{"formula": "NaInSe₂ (sodium indium selenide)", "sg": "C2", "xc": "DFT-r2SCAN", "mean bond length between the Se site and its 2 nearest neighbours [Å]": 2.612}